Calculated properties

crystal; space group; case; theory; result
Hf3Cr3Si3H2; Pmmn; (001) surface; r²SCAN; surface formation energy 1.78 J m-2
Al₄Au₃Na; P4/mmm, tetragonal; -; r²SCAN; mean atomic volume 19.4 A^3/atom
Fr6Te2S; P-62m; -; HSE; calculated E_gap 1.88 eV
Cu₃BiFr₂F₁₁; Cm, monoclinic; -; r2SCAN+U; E_f -2.30 eV atom⁻¹
PtSiS₃; Pmma, orthorhombic; -; r2SCAN+rVV10; mean atomic volume 20.6 A^3/atom
BeRb₂O₂; I4/mmm, tetragonal; -; r²SCAN; E_f -1.87 eV atom⁻¹
BeAu₅VSb₃; Pmm2, orthorhombic; -; r2SCAN+rVV10; mean atomic volume 19.5 A^3/atom
FeLi₃O₄; P2/c, monoclinic; -; r2SCAN+U; bulk modulus B 103 GPa